Relaxed structures from a DFT study of an ordered monolayer of the carboxylic acid C13H10O2 (R-COOH → RCOO* + ½ H2, R = biphenyl-4-yl) on bare Ir(111)

They can include metastable forms, forms that only their symmetry keeps from distorting, and reference structures, such as a clean host or a free molecule. Many lattices were held, and may come from another functional. Learned potentials proposed many of the starting structures, and made any amorphous part.

A slab (26 C, 18 H, 24 Ir and 4 O atoms), relaxed in rev-vdW-DF2 with the first 12 atoms held:
72
Lattice="-1.3555 7.0432 0 -5.4218 0 0 0 0 36" pbc="T T F"
Ir -5.422 1.565 1
Ir -2.711 1.565 1
Ir -4.066 3.913 1
Ir -1.355 3.913 1
Ir -5.422 6.261 1
Ir -2.711 6.261 1
Ir -4.066 0.782 3.213
Ir -1.355 0.782 3.213
Ir -5.422 3.13 3.213
Ir -2.711 3.13 3.213
Ir -4.066 5.478 3.213
Ir -1.355 5.478 3.213
Ir -4.067 2.326 5.446
Ir -1.354 2.338 5.423
Ir -5.421 4.707 5.409
Ir -2.711 4.705 5.405
Ir -2.715 0.007 5.467
Ir -1.363 7.036 5.486
Ir -5.423 1.585 7.647
Ir -4.067 3.896 7.56
Ir -1.357 3.927 7.561
Ir -2.698 1.599 7.668
Ir -5.422 6.229 7.654
Ir -2.727 6.211 7.671
O -5.571 1.74 9.722
O -5.271 6.126 9.726
O -2.437 1.784 9.778
O -2.985 6.02 9.777
C -1.276 1.885 10.316
C -4.145 6.017 10.327
H -4.625 2.989 11.668
C -1.202 2.19 11.766
C -4.208 5.905 11.804
H -6.195 6.73 11.891
H -2.241 5.045 12.014
H -3.2 1.525 12.154
C -5.453 2.719 12.326
C -3.111 5.443 12.54
C -5.355 6.352 12.478
C -2.289 1.913 12.597
C -5.365 2.909 13.702
C -3.14 5.495 13.931
C -5.373 6.403 13.866
C -2.184 2.078 13.971
H -4.464 3.355 14.122
H -6.239 6.837 14.372
H -2.284 5.118 14.495
H -3.015 1.784 14.612
C -1.006 2.566 14.554
C -4.255 6.005 14.618
C -0.909 2.703 16.024
C -4.233 6.156 16.088
H -2.246 6.994 16.132
H -4.361 1.819 16.17
H -2.873 3.587 16.257
H -6.215 5.371 16.408
C -5.185 2.282 16.717
C -3.1 6.675 16.73
C -1.979 3.225 16.77
C -5.335 5.804 16.879
C -5.112 2.375 18.106
C -3.069 6.833 18.113
C -1.901 3.335 18.158
C -5.299 5.95 18.265
H -0.834 0.223 18.582
H -4.224 2 18.618
H -2.731 3.785 18.706
C -0.756 2.907 18.832
H -6.159 5.643 18.858
C -4.167 6.467 18.89
H -0.694 2.987 19.921
H -4.14 6.589 19.976

A slab (26 C, 18 H, 24 Ir and 4 O atoms), relaxed in rev-vdW-DF2 with the first 12 atoms held:
72
Lattice="-8.1328 0 0 0 -4.6954 0 0 0 36" pbc="T T F"
Ir -5.422 -3.13 1
Ir -2.711 -3.13 1
Ir 0 -3.13 1
Ir -6.777 -0.783 1
Ir -4.066 -0.783 1
Ir -1.355 -0.783 1
Ir -6.777 -3.913 3.213
Ir -4.066 -3.913 3.213
Ir -1.355 -3.913 3.213
Ir -5.422 -1.565 3.213
Ir -2.711 -1.565 3.213
Ir 0 -1.565 3.213
Ir -6.762 -2.356 5.449
Ir -4.067 -2.355 5.421
Ir -8.131 -0.008 5.42
Ir -5.437 -0.009 5.449
Ir -1.369 -2.352 5.45
Ir -2.696 -0.005 5.45
Ir 0 -3.142 7.572
Ir -4.067 -0.794 7.572
Ir -5.419 -3.146 7.664
Ir -2.716 -3.134 7.662
Ir -6.782 -0.8 7.664
Ir -1.352 -0.785 7.665
O -5.209 -3.226 9.761
O -2.925 -3.074 9.76
O -6.99 -0.878 9.761
O -1.141 -0.726 9.763
C -4.067 -3.146 10.333
C -8.132 -0.799 10.334
C -4.065 -3.141 11.818
C -8.13 -0.793 11.819
H -1.387 -3.845 11.956
H -6.74 -2.435 11.97
H -2.671 -1.5 11.952
H -5.458 -0.086 11.971
C -0.779 -4.56 12.514
C -4.848 -4.061 12.522
C -3.281 -2.214 12.511
C -7.347 -1.715 12.522
C -0.752 -4.54 13.907
C -4.822 -4.067 13.914
C -3.304 -2.195 13.904
C -7.372 -1.721 13.915
H -1.341 -3.792 14.441
H -2.712 -1.448 14.437
H -6.781 -2.464 14.454
H -5.413 -0.113 14.455
C -4.063 -3.127 14.626
C -8.128 -0.78 14.628
C -4.063 -3.121 16.117
C -8.128 -0.774 16.119
H -6.818 -3.757 16.297
H -1.304 -2.487 16.305
H -5.371 -1.407 16.295
H -2.754 -0.139 16.304
C -7.396 -4.512 16.833
C -3.331 -4.075 16.836
C -4.795 -2.164 16.831
C -0.729 -1.727 16.838
C -7.393 -4.51 18.228
C -3.328 -4.07 18.231
C -4.803 -2.165 18.226
C -0.738 -1.717 18.233
H -6.813 -3.753 18.758
H -1.321 -2.469 18.766
H -5.385 -1.409 18.755
H -2.748 -0.128 18.765
C -4.067 -3.117 18.931
C -0.001 -0.762 18.933
H -4.07 -3.116 20.025
H -0.004 -0.756 20.027

A slab (26 C, 18 H, 24 Ir and 4 O atoms), relaxed in rev-vdW-DF2 with the first 12 atoms held:
72
Lattice="-1.3555 7.0432 0 -5.4218 0 0 0 0 36" pbc="T T F"
Ir -5.422 1.565 1
Ir -2.711 1.565 1
Ir -4.066 3.913 1
Ir -1.355 3.913 1
Ir -5.422 6.261 1
Ir -2.711 6.261 1
Ir -4.066 0.782 3.213
Ir -1.355 0.782 3.213
Ir -5.422 3.13 3.213
Ir -2.711 3.13 3.213
Ir -4.066 5.478 3.213
Ir -1.355 5.478 3.213
Ir -1.353 2.345 5.415
Ir -4.075 2.355 5.437
Ir -5.424 4.697 5.426
Ir -2.718 4.714 5.447
Ir -4.077 7.033 5.448
Ir -6.77 7.036 5.458
Ir -5.428 1.576 7.635
Ir -2.721 1.589 7.571
Ir -4.06 3.911 7.631
Ir -1.382 3.889 7.577
Ir -5.412 6.232 7.673
Ir -2.705 6.287 7.67
O -5.535 1.527 9.714
O -4.079 3.995 9.704
O -5.435 5.835 9.79
O -2.747 6.678 9.776
C -0.837 0.658 10.312
C -4.784 4.866 10.321
H -3.047 0.12 11.782
C -1.038 0.881 11.765
C -4.825 4.723 11.796
H -2.877 3.796 11.908
H -4.526 1.786 12.03
H -1.367 5.582 11.984
C -2.232 0.508 12.39
C -5.432 1.444 12.529
C -3.723 4.186 12.479
C -5.935 5.169 12.519
C -2.366 0.629 13.772
C -5.561 1.528 13.909
C -3.712 4.167 13.868
C -5.931 5.111 13.909
H -3.288 0.301 14.249
H -2.848 3.746 14.389
H -4.75 1.95 14.499
H -1.369 5.499 14.46
C -1.306 1.1 14.56
C -4.811 4.637 14.609
C -1.393 1.131 16.036
H -3.367 2.015 16.107
C -4.797 4.64 16.087
H -4.857 0.254 16.337
H -1.363 3.828 16.29
H -2.81 5.462 16.251
C -2.535 1.615 16.692
C -0.321 0.674 16.821
C -5.913 4.21 16.819
C -3.675 5.09 16.797
C -2.602 1.653 18.083
C -0.393 0.695 18.212
C -5.906 4.223 18.212
C -3.673 5.116 18.19
H -3.486 2.075 18.564
H -2.801 5.494 18.717
H -4.981 0.298 18.797
C -1.532 1.188 18.849
H -1.353 3.859 18.754
C -4.787 4.681 18.906
H -1.587 1.21 19.941
H -4.783 4.698 19.999

A slab (26 C, 18 H, 28 Ir and 4 O atoms), relaxed in rev-vdW-DF2 with the first 14 atoms held:
76
Lattice="-5.4218 -4.6954 0 1.3555 -7.0432 0 0 0 36" pbc="T T F"
Ir -4.066 -10.174 1
Ir -2.711 -7.826 1
Ir 0 -7.826 1
Ir -4.066 -5.478 1
Ir -1.355 -5.478 1
Ir -2.711 -3.13 1
Ir 0 -3.13 1
Ir -4.066 -8.608 3.213
Ir -1.355 -8.608 3.213
Ir -2.711 -6.261 3.213
Ir 0 -6.261 3.213
Ir -4.066 -3.913 3.213
Ir -1.355 -3.913 3.213
Ir 0 -1.565 3.213
Ir -2.718 -9.395 5.414
Ir -1.34 -7.054 5.431
Ir -2.714 -4.71 5.407
Ir -1.351 -2.353 5.413
Ir -4.073 -7.037 5.457
Ir 0.022 -4.691 5.467
Ir -0.005 -0.004 5.459
Ir -2.699 -7.822 7.597
Ir -1.355 -5.484 7.598
Ir -2.702 -3.135 7.554
Ir -4.046 -10.158 7.682
Ir -0.027 -7.836 7.657
Ir -4.029 -5.468 7.654
Ir -0.007 -3.136 7.684
O -0.057 -8.06 9.732
O -3.964 -5.228 9.724
O -3.734 -10.281 9.781
O -0.281 -3.003 9.788
C -4.436 -4.195 10.326
C -0.914 -2.034 10.338
C -4.194 -4.142 11.787
C -1.071 -2.044 11.811
H -0.553 -7.097 11.874
H -3.366 -6.135 11.859
H -3.563 -9.168 11.999
H -0.311 -4.045 12.044
C -3.648 -5.257 12.445
C -3.188 -10.048 12.526
C -0.22 -7.951 12.468
C -0.654 -3.148 12.565
C -3.511 -5.249 13.827
C -3.048 -10.05 13.909
C -0.239 -7.902 13.856
C -0.675 -3.09 13.954
H -3.129 -6.141 14.333
H -0.579 -6.99 14.357
H -3.301 -9.15 14.477
H -0.355 -3.96 14.533
C -3.905 -4.134 14.588
C -1.118 -1.936 14.626
H -1.913 -5.207 16.102
C -3.796 -4.14 16.06
C -1.067 -1.852 16.099
H -1.591 -7.838 16.3
H -4.593 -7.579 16.258
H -4.306 -10.13 16.378
C -2.704 -4.747 16.703
C -0.728 -8.254 16.828
C 0.011 -2.409 16.809
C -3.427 -10.574 16.856
C -2.59 -4.727 18.091
C -3.32 -10.565 18.244
C -0.672 -8.183 18.219
C 0.072 -2.329 18.198
H -1.715 -5.178 18.567
H -4.49 -7.445 18.726
H -4.108 -10.103 18.844
H -1.485 -7.701 18.767
C -3.575 -4.113 18.867
C -0.949 -1.696 18.909
H -3.484 -4.096 19.956
H -0.903 -1.634 19.999

A slab (26 C, 18 H, 28 Ir and 4 O atoms), relaxed in rev-vdW-DF2 with the first 14 atoms held:
76
Lattice="-9.4882 -2.3477 0 0 -4.6954 0 0 0 36" pbc="T T F"
Ir -6.777 -5.478 1
Ir -4.066 -5.478 1
Ir -8.133 -3.13 1
Ir -5.422 -3.13 1
Ir -2.711 -3.13 1
Ir 0 -3.13 1
Ir -1.355 -0.783 1
Ir -8.133 -6.261 3.213
Ir -6.777 -3.913 3.213
Ir -4.066 -3.913 3.213
Ir -1.355 -3.913 3.213
Ir -5.422 -1.565 3.213
Ir -2.711 -1.565 3.213
Ir 0 -1.565 3.213
Ir -8.112 -4.703 5.416
Ir 0 -4.693 5.386
Ir -6.766 -2.351 5.431
Ir -1.368 -2.349 5.409
Ir -5.413 -4.693 5.499
Ir -2.725 -4.685 5.45
Ir -4.076 -2.351 5.474
Ir -9.485 -5.486 7.588
Ir -6.81 -5.48 7.643
Ir -8.181 -3.14 7.578
Ir -1.303 -0.768 7.577
Ir -4.026 -5.476 7.669
Ir -5.461 -3.121 7.691
Ir -2.675 -3.121 7.652
O -6.871 -5.659 9.701
O -2.613 -2.911 9.73
O -3.757 -0.931 9.743
O -5.768 -2.962 9.813
C -6.446 -2.001 10.326
C -3.111 -1.885 10.312
H -8.208 -5.095 11.605
C -6.796 -2.027 11.768
C -2.944 -1.803 11.778
H -4.218 -4.797 11.894
H -1.559 -3.453 11.958
H -5.533 -3.69 12.241
C -7.714 -5.793 12.284
C -3.655 -5.521 12.479
C -2.143 -2.702 12.495
C -6.201 -2.936 12.646
C -7.964 -5.737 13.65
C -3.646 -5.493 13.863
C -2.128 -2.661 13.887
H -8.66 -4.977 14.007
C -6.447 -2.867 14.011
H -4.223 -4.717 14.364
H -1.524 -3.404 14.412
C -7.305 -1.896 14.56
C -2.914 -1.739 14.612
H -5.958 -3.593 14.66
H -8.891 -4.805 15.939
C -7.483 -6.462 16.03
C -3.003 -1.768 16.095
H -4.462 -4.861 16.249
H -1.611 -3.415 16.383
C -8.339 -5.491 16.584
H -6.085 -3.344 16.565
C -3.858 -5.587 16.793
C -2.27 -2.691 16.864
C -6.776 -2.585 16.933
C -8.486 -5.352 17.963
C -3.965 -5.621 18.179
C -2.376 -2.726 18.253
C -6.927 -2.453 18.31
H -9.144 -4.573 18.351
H -4.644 -4.926 18.68
C -7.785 -6.183 18.838
H -1.802 -3.47 18.811
C -3.223 -1.843 18.923
H -6.361 -3.109 18.976
H -7.9 -6.072 19.919
H -3.311 -1.877 20.011

A slab (26 C, 18 H, 28 Ir and 4 O atoms), relaxed in rev-vdW-DF2 with the first 14 atoms held:
76
Lattice="-5.4218 -4.6954 0 1.3555 -7.0432 0 0 0 36" pbc="T T F"
Ir -4.066 -10.174 1
Ir -2.711 -7.826 1
Ir 0 -7.826 1
Ir -4.066 -5.478 1
Ir -1.355 -5.478 1
Ir -2.711 -3.13 1
Ir 0 -3.13 1
Ir -4.066 -8.608 3.213
Ir -1.355 -8.608 3.213
Ir -2.711 -6.261 3.213
Ir 0 -6.261 3.213
Ir -4.066 -3.913 3.213
Ir -1.355 -3.913 3.213
Ir 0 -1.565 3.213
Ir -2.711 -9.402 5.395
Ir -4.068 -7.047 5.425
Ir -1.351 -7.045 5.419
Ir 0 -0.014 5.447
Ir -2.707 -4.717 5.461
Ir -0.011 -4.691 5.455
Ir -1.345 -2.35 5.452
Ir -4.035 -10.158 7.597
Ir -2.715 -7.865 7.572
Ir -0.031 -7.813 7.644
Ir -2.736 -3.132 7.599
Ir -4.063 -5.477 7.666
Ir -1.348 -5.473 7.679
Ir 0.009 -3.124 7.669
O -0.32 -7.776 9.722
O -4.178 -5.62 9.747
O -1.247 -5.69 9.798
O 0.16 -2.939 9.754
C -0.879 -6.793 10.325
C -4.771 -6.597 10.33
H -2.348 -8.776 11.41
C -1.147 -7.012 11.773
C -4.899 -6.525 11.802
H -0.905 -3.436 11.842
H -3.55 -4.857 12.039
C -1.939 -8.1 12.169
H 0.04 -5.333 12.425
C -0.327 -2.736 12.449
C -4.208 -5.563 12.553
C -0.611 -6.152 12.735
C -2.218 -8.297 13.519
H -2.877 -9.12 13.814
C -0.446 -2.711 13.831
C -4.342 -5.539 13.938
C -0.871 -6.376 14.082
H -1.135 -3.404 14.323
C -1.687 -7.441 14.501
H -3.773 -4.809 14.523
C 0.26 -1.774 14.605
H -0.403 -5.733 14.832
H -1.9 -9.812 15.81
C -1.941 -7.654 15.94
C 0.113 -1.782 16.074
H 0.1 -3.941 16.218
H -3.959 -11.367 16.29
H -2.029 -5.544 16.427
C -2.026 -8.951 16.473
C -2.062 -6.565 16.821
C 0.007 -3 16.768
C 0.046 -0.588 16.811
C -2.209 -9.152 17.84
C -0.169 -3.026 18.149
C -2.253 -6.765 18.186
H -3.596 -3.128 18.234
C -0.142 -0.614 18.192
C -2.323 -8.06 18.702
H 1.131 -6.717 18.744
H -0.234 -3.987 18.668
H -2.363 -5.903 18.85
C -0.252 -1.831 18.866
H -2.467 -8.218 19.773
H -0.404 -1.848 19.948

A slab (26 C, 18 H, 32 Ir and 4 O atoms), relaxed in rev-vdW-DF2 with the first 16 atoms held:
80
Lattice="-6.7773 -2.3477 0 1.3555 -7.0432 0 0 0 36" pbc="T T F"
Ir -5.422 -7.826 1
Ir -2.711 -7.826 1
Ir -4.066 -5.478 1
Ir -1.355 -5.478 1
Ir -5.422 -3.13 1
Ir -2.711 -3.13 1
Ir 0 -3.13 1
Ir -1.355 -0.783 1
Ir -4.066 -8.608 3.213
Ir -5.422 -6.261 3.213
Ir -2.711 -6.261 3.213
Ir 0 -6.261 3.213
Ir -4.066 -3.913 3.213
Ir -1.355 -3.913 3.213
Ir -2.711 -1.565 3.213
Ir 0 -1.565 3.213
Ir -1.371 -7.043 5.415
Ir 1.347 -7.023 5.422
Ir -5.438 -4.696 5.415
Ir -2.719 -4.676 5.419
Ir -0.008 -4.688 5.428
Ir -4.075 -2.341 5.428
Ir -4.071 -7.048 5.454
Ir -1.361 -2.352 5.454
Ir -4.049 -5.459 7.589
Ir -1.375 -5.489 7.587
Ir -5.442 -3.14 7.587
Ir -1.338 -0.764 7.591
Ir -5.428 -7.827 7.669
Ir -2.693 -7.824 7.662
Ir -2.72 -3.132 7.664
Ir 0.017 -3.129 7.663
O -2.559 -7.989 9.758
O -5.592 -7.674 9.767
O 0.132 -3.297 9.755
O -2.898 -2.998 9.759
C 0.608 -4.334 10.34
C -3.455 -1.996 10.333
C 0.453 -4.397 11.814
C -3.609 -2.065 11.805
H -3.56 -4.223 11.852
H 1.162 -6.43 11.958
H -0.299 -2.379 11.969
H -2.352 -6.966 12.052
C -3.664 -3.312 12.447
C 0.756 -5.578 12.509
C -0.048 -3.289 12.518
C -2.397 -7.934 12.558
C -3.885 -3.379 13.818
C -2.59 -8.009 13.932
C 0.542 -5.654 13.881
C -0.247 -3.368 13.891
H -3.982 -4.358 14.296
H 0.796 -6.575 14.414
H -0.672 -2.511 14.422
H -2.679 -7.084 14.507
C 0.032 -4.554 14.598
C -4.03 -2.209 14.589
H -0.85 -6.719 16.002
C -4.292 -2.285 16.043
H -4.13 -7.518 16.102
C -0.222 -4.644 16.053
H -3.159 -4.11 16.36
H 0.365 -2.596 16.473
C -0.677 -5.842 16.633
C -3.709 -8.342 16.684
C -3.796 -3.35 16.82
C -0.018 -3.532 16.891
C -3.987 -8.42 18.048
C -0.933 -5.924 18.002
C -4.075 -3.428 18.184
C -0.267 -3.616 18.261
H -1.302 -6.863 18.424
H -4.608 -7.652 18.515
C -0.728 -4.811 18.821
H -3.67 -4.26 18.765
C -4.85 -2.445 18.803
H -0.093 -2.741 18.892
H -0.927 -4.873 19.894
H -5.07 -2.509 19.872

A slab (26 C, 18 H, 32 Ir and 4 O atoms), relaxed in rev-vdW-DF2 with the first 16 atoms held:
80
Lattice="-8.1328 4.6954 0 -2.7109 -4.6954 0 0 0 36" pbc="T T F"
Ir -2.711 -3.13 1
Ir -6.777 -0.783 1
Ir -4.066 -0.783 1
Ir -1.355 -0.783 1
Ir -8.133 1.565 1
Ir -5.422 1.565 1
Ir -2.711 1.565 1
Ir -6.777 3.913 1
Ir -5.422 -1.565 3.213
Ir -2.711 -1.565 3.213
Ir -9.488 0.783 3.213
Ir -6.777 0.783 3.213
Ir -4.066 0.783 3.213
Ir -1.355 0.782 3.213
Ir -8.133 3.13 3.213
Ir -5.422 3.13 3.213
Ir -2.713 -4.682 5.419
Ir -1.359 -2.345 5.428
Ir -8.129 0.005 5.422
Ir -5.408 -0.013 5.433
Ir -2.71 0.002 5.441
Ir -6.787 2.339 5.42
Ir -4.053 2.339 5.428
Ir -4.065 -2.345 5.487
Ir -6.792 -0.778 7.598
Ir -1.324 -0.78 7.581
Ir -5.45 1.577 7.587
Ir -6.771 3.887 7.586
Ir -2.691 -3.148 7.653
Ir -4.073 -0.763 7.672
Ir -8.134 1.556 7.669
Ir -2.733 1.567 7.661
O -2.502 -3.239 9.739
O -2.884 1.451 9.739
O -3.972 -0.562 9.77
O -8.349 1.55 9.782
C -3.482 0.482 10.33
C -9.5 1.463 10.338
H -6.264 -1.928 11.746
H -3.351 -4.293 11.819
C -3.638 0.61 11.799
C -9.546 1.359 11.817
H -3.765 -1.518 12.135
H -7.613 2.279 12.11
C -2.535 -3.909 12.437
C -3.66 1.886 12.383
C -3.787 -0.53 12.6
C -8.493 1.855 12.6
C -2.609 -3.969 13.825
C -3.84 2.014 13.757
C -3.949 -0.393 13.976
C -8.594 1.829 13.989
H -6.602 -1.686 14.207
H -0.778 0.283 14.302
H -4.039 -1.285 14.601
C -3.984 0.879 14.574
C -9.719 1.273 14.62
H -7.785 2.24 14.599
C -4.176 1.024 16.038
H -6.114 0.059 16.052
C -9.854 1.293 16.099
H -1.826 -1.243 16.209
H -7.07 3.837 16.327
H -4.991 -2.674 16.365
C -5.342 0.543 16.657
C -1.845 -2.178 16.776
C -9.888 0.102 16.84
C -3.201 1.654 16.829
C -5.533 0.699 18.031
C -2.018 -2.146 18.161
C -10.038 0.134 18.227
C -3.383 1.79 18.205
H -6.455 0.332 18.49
H -2.134 -1.183 18.665
H -5.316 -2.424 18.804
C -4.551 1.318 18.809
H -7.34 3.892 18.788
C -2.045 -3.339 18.89
H -4.697 1.434 19.886
H -2.176 -3.316 19.974

A slab (26 C, 18 H, 32 Ir and 4 O atoms), relaxed in rev-vdW-DF2 with the first 16 atoms held:
80
Lattice="-10.8437 0 0 0 -4.6954 0 0 0 36" pbc="T T F"
Ir -8.133 -3.13 1
Ir -5.422 -3.13 1
Ir -2.711 -3.13 1
Ir 0 -3.13 1
Ir -9.488 -0.783 1
Ir -6.777 -0.783 1
Ir -4.066 -0.783 1
Ir -1.355 -0.783 1
Ir -9.488 -3.913 3.213
Ir -6.777 -3.913 3.213
Ir -4.066 -3.913 3.213
Ir -1.355 -3.913 3.213
Ir -8.133 -1.565 3.213
Ir -5.422 -1.565 3.213
Ir -2.711 -1.565 3.213
Ir 0 -1.565 3.213
Ir -8.126 -4.695 5.421
Ir -5.423 -4.693 5.433
Ir -4.079 -2.356 5.429
Ir -9.496 -2.348 5.421
Ir -1.355 -2.346 5.433
Ir -2.699 -0.008 5.429
Ir -0.01 -4.681 5.46
Ir -6.768 -2.334 5.459
Ir -8.159 -3.12 7.586
Ir -2.735 -3.142 7.585
Ir -9.465 -0.773 7.587
Ir -4.043 -0.794 7.587
Ir -10.838 -3.114 7.666
Ir -5.415 -3.14 7.666
Ir -6.784 -0.768 7.66
Ir -1.363 -0.791 7.664
O -5.485 -3.339 9.76
O -0.057 -2.907 9.765
O -1.314 -0.995 9.755
O -6.741 -0.557 9.753
C -6.125 -4.291 10.336
C -0.7 -1.958 10.338
C -6.171 -4.27 11.815
C -0.744 -1.971 11.822
H -7.913 -0.846 11.933
H -2.538 -0.772 11.914
H -9.802 -3.172 12.021
H -4.439 -2.994 12.015
C -5.219 -3.545 12.547
C -1.782 -1.309 12.493
C -7.173 -0.276 12.501
C -10.599 -2.646 12.554
C -5.265 -3.535 13.936
C -10.64 -2.636 13.946
C -1.844 -1.348 13.884
C -7.233 -0.23 13.889
H -8.048 -0.763 14.384
H -2.662 -0.841 14.406
H -9.863 -3.154 14.518
H -4.491 -2.982 14.472
C -6.278 -4.215 14.646
C -0.848 -2.002 14.628
C -6.334 -4.187 16.129
C -0.91 -2.022 16.113
H -2.557 -3.419 16.19
H -7.768 -1.115 16.319
H -4.911 -2.561 16.374
H -10.124 -0.624 16.37
C -1.87 -2.801 16.775
C -7.173 -0.367 16.846
C -5.55 -3.288 16.878
C -0.014 -1.259 16.876
C -1.927 -2.825 18.17
C -7.229 -0.342 18.238
C -5.595 -3.272 18.271
C -0.084 -1.267 18.269
H -2.662 -3.461 18.668
H -4.983 -2.55 18.816
H -7.876 -1.052 18.759
H -10.245 -0.639 18.847
C -1.037 -2.053 18.92
C -6.438 -4.144 18.961
H -1.087 -2.062 20.011
H -6.475 -4.129 20.053
